Simulation summary

Formula & Case & Method & Remark & Isotropic ⁵⁹Co hyperfine coupling a [MHz] & Axial ⁵⁹Co hyperfine coupling b (A∥ = a + 2b) [MHz] \\
\hline
antiferrodistortive strontium titanate & point defect Co$_{Ti}$, charge 0, spin 1/2, about C1 symmetry, nucleus: Co with 6 O at 1.82 to 1.95 Å, part of the defect and with the most spin & r2SCAN on HSE06 geometries & transition-metal guests' couplings missed their lab check; some of the distortion may be the host's own; the orbital term is left out, and may be large; in a test radical the isotropic part was over 25% off the all-electron value & -104 & -152 \\
cubic diamond (carbon) & point defect Co$_{C}$, charge -1, spin 1, about C3v symmetry, nucleus: Co with 4 C at 1.76 Å, part of the defect and with the most spin & PBEsol on HSE06 geometries & transition-metal guests' couplings missed their lab check; the orbital term is left out, and may be large & -23.5 & -98.0 \\